Calculations on a neutral O vacancy (next to 2 Ge and 1 Si) in GeSiO4 (Cmmm) (48-atom cell, from the pure elements) with DFT (PBE) yield a defect formation enthalpy ΔH_f of 4.15 eV.
With hybrid DFT (HSE06), we obtain for a neutral vacancy on the Si sublattice (V_Si) (site 2 of 2) in ordered Ge0.25Si0.75O2 (Cmmm) (supercell of 24 atoms) a computed max. energy gap near E_F of 4.689 eV, a computed E_LUMO − E_HOMO of 0.000 eV, a net spin magnetisation per cell of 3.998 μ_B and a largest atomic spin magnetic moment of 0.620 μ_B.
Calculations on the (001) surface of rock-salt SrO (Fm-3m) (15.6 Å film) with DFT (PBE) yield an E_vac − E_VBM of 3.59 eV.
With PBE+D3(BJ), we obtain for a (110)-oriented surface of Mg1 O1 (Fm-3m) (16.4 Å thick film) (remark: doubtful: it includes the strain energy of another functional's geometry) a γ_surf of 2.85 J/m2. Measurements on Mg1 O1 (Fm-3m) find a mean surface energy of 1 J/m² (298 K).
With DFT (r2SCAN), we obtain for a (110)-oriented surface of Ru2 Ta1 Ti1 (P4/mmm) (4.4 Å thick film) a computed band-gap energy of 0.00 eV.
Calculations on MnVP2 (Pmn21) with DFT (PBEsol) yield a ΔE_f of -0.79 eV per atom.
Calculations on a sheet of TaSe2 with DFT (PBE) yield an a of 3.472 Å and a thickness d from the bottommost to the topmost atom of 3.355 Å.
Calculations on CdI2-type HfS2 with PET-OMat-S+D3(BJ) (machine-learned potential) yield a mean atomic volume of 21.5 Å^3/atom.
Calculations on AuAl (P21/m) with DFT (PBE) yield an electronic DOS in a window of about ±0.2 eV centered on the Fermi energy of 0.237 states/eV per atom.
Calculations on a (110)-oriented surface of B3 AlP (15.5 Å thick film) with DFT (PBEsol) yield a γ_surf of 1.00 J/m2.
Calculations on YAgIn (I4mm) with DFT (PBE) yield a stiffness matrix element C13 of 53.75 GPa, a stiffness matrix element C33 of 93.25 GPa, a stiffness matrix element C44 of 34.78 GPa, a ν_VRH of 0.313, a polycrystalline P-wave velocity of 3.633 km s⁻¹ and a transverse wave speed c_T in a polycrystalline solid of 1.895 km s⁻¹.
Calculations on LiFeAs (P4/nmm) with vdW-DF-C09 yield a magnetic moment per atom of 0.10 Bohr magnetons per atom.
With HSE03, we obtain for O-site P (P_O) (site 1 of 3) in O5 Ta2 (Cmmm) (with 20% phosphorus) a computed E_LUMO − E_HOMO of 0.412 eV, a net spin magnetisation per cell of 0.998 μ_B and a largest atomic spin magnetic moment of 0.367 μ_B.
Calculations on a sheet of alpha-MgCl2 (1L) with PBE+D3(BJ) yield an electron affinity of 2.14 eV.
With DFT (PBEsol), we obtain for a (001)-oriented surface of anatase-type ZrO2 (I4_1/amd) (13.5 Å thick film) an electron affinity of 2.92 eV. Experiment gives ZrO2 (phase not stated) an electron affinity of 2.4 eV.
Calculations on a (11-20)-oriented surface of C2 Nb1 Si1 (R3m) (4.8 Å thick film) with DFT (PBE) yield an electron work function of 4.25 eV.